- Sr2TeO5 [C2/c, no. 15]: GGA-PBEsol Sr-site bond length averaged over the 7 nearest neighbours 2.568 Å